## hydrogenated amorphous silicon carbide (SiC:H) with 42% H (modelled as Si40C44H60), reaction Si-CH3 + NH3 → Si-NH2 + CH4 of one molecule with one Si-CH3 bond, at one 1.89 Å bond picked as typical, with the attacked Si bonded to 4 C, and the leaving C to 3 H and 1 Si at angles of 104°, 109° and 122° to the bond
r2SCAN on r2SCAN+rVV10 geometries results
remark: barely checked against measurements; the glass is a bond-switching model; probably about 0.2 eV too low, to judge by coupled cluster on molecules
barrier height ΔE‡ relative to the infinitely separated molecule and glass: 2.64 eV
reaction barrier measured from the molecule's most stable state beside the bond: 2.77 eV

## gas-phase ion-pair formation e⁻ + dmae → CH2NMe2⁻ + HCHO⁺ + e⁻, parent molecule: 2-dimethylaminoethoxyl radical
PBE0-D3(BJ)//ωB97X-D3(BJ) results
remark: not checked against measurements
thermochemical threshold at 0 K: 11.51 eV

## one additional F atom incorporated in an amorphous Ti35Al15N50 matrix, in one cell, at the highest saddle of the easiest endless path, with nearby atoms Ti 2.00, Al 2.27, N 2.28 Å away
DFT-r2SCAN results
remark: a learned potential made the glass
imaginary vibrational frequency of F in the fixed host (lowest of three modes): 82 cm⁻¹
F vibrational frequency (host atoms fixed, middle of three modes): 303 cm-1
highest of the three normal-mode frequencies of fluorine in a rigid host: 427 cm-1

## an isolated pair of neutral As and Sr atoms, lowest electronic state found, spin-unrestricted
scalar-relativistic r2SCAN results
difference between the numbers of majority- and minority-spin electrons at 0.8 Å: 1
difference between the numbers of majority- and minority-spin electrons at 0.9 Å: 1
difference between the numbers of majority- and minority-spin electrons at 1 Å: 1
difference between the numbers of majority- and minority-spin electrons at 1.1 Å: 1
difference between the numbers of majority- and minority-spin electrons at 1.2 Å: 1
difference between the numbers of majority- and minority-spin electrons at 1.3 Å: 1

## HBr adsorbed on aminated monoclinic HfO2(001), with 3.8 bridging NH2 and 3.8 bridging OH per nm², coverage 0.95 per nm², reacted: split into Br (on Hf) and H (on O), 1 Br-H bond opened
HSE06-D3//r2SCAN+rVV10 results
remark: not checked against measurements; the surface is metastable, as it has a lower form; other products may be lower
reaction energy for chemisorption from the gas, with reaction at the surface (negative = exothermic): -1.65 eV

## amorphous In-Zn oxide (In:Zn = 1:1), In atom (neighbours O at 2.10, 2.12, 2.13 and 2.14 Å; nearest metal Zn at 3.22 Å; 2.0 Å from the defect) with the most spin in its sphere at an O vacancy (charge +1; the missing O was bonded to 2 In and 2 Zn; nearest metals Zn at 1.9 Å, In at 2.0 Å, In at 2.1 Å, Zn at 2.3 Å and Zn at 3.1 Å)
LAK on r2SCAN geometries results
remark: a learned potential made the glass; it may ionize in a larger cell; this form is never the stable one in HSE06
integrated s spin density within the atom's PAW sphere: 0.039 electrons
n_p↑ − n_p↓ within the atomic PAW sphere: 0.036 electrons
d spin density integrated over the atom's PAW sphere: 0.010 electrons

## bare Co(0001), full inhibitor layer of butylphosphonic acid (bound by BuPO3H2 → PC4H10O3* + ½ H2), 1.47 nm² cell, 5.4 molecules per nm²
r2SCAN+rVV10 results
mean surface-adsorbate O-Co bond length: 2.06 Å
mean net Bader charge of the largest adsorbed fragment per molecule: -0.68 e
change in the cell's dipole moment from the uninhibited surface (positive if its positive end points outward): 1.27 e Å

## O dopant at the coincidence-matched Ru(0001)–Ti(0001) heterointerface, substituting for Ru 1.3 Å from the interface plane, towards the Ti, one solute atom per 1.01 nm², matched at 16:13 surface cells, rotated by 13.9°, Ti strained by 2.2% and 2.2%
DFT-r2SCAN results
remark: not checked against measurements; an idealized interface, with no sites tried inside the Ti; a lower structure may exist; the solute relaxes over 1 Å off that site
segregation energy relative to an interstitial site in bulk Ru (negative = favorable segregation): -4.23 eV